O at the Σ3 (111)[1$\bar{1}$0] STGB of Mo (bcc), interstitial segregant, 1.45 atoms/nm² of boundary
functional: LAK + Landauer transport
remark: the same calculation in r2SCAN missed its lab check on pure metals' clean boundaries; may not be converged
impurity-induced excess boundary resistance (resistance × area): 0.054 fΩ m²
resistance-area product: 0.858 fΩ m²
average electron reflection coefficient: 49.9 %
area-normalised Landauer conductance, G/A: 0.5815 ×10¹⁵ S/m²

P at the (21-31) twin boundary in hcp Ru, interstitial, 3.21 solute atoms per nm²
functional: PBEsol + Landauer transport
remark: the same calculation in r2SCAN missed its lab check on pure metals' clean boundaries; may not be converged
impurity-induced excess boundary resistance (resistance × area): -0.026 fΩ m²
resistance-area product: 0.741 fΩ m²
average electron reflection coefficient: 52.8 %
area-normalised Landauer conductance, G/A: 0.7117 ×10¹⁵ S/m²